Calculated properties

We ran r2SCAN meta-GGA on La₂Fe₂CSi₂ (C2/m, no. 12) and found that its Fe-site bond distance averaged over the first neighbor shell is 1.787 Å.

When Fe₆Al₂PN (C2/m, no. 12) is calculated with r2SCAN meta-GGA, the Fe-site bond distance averaged over the first neighbor shell is 2.067 Å.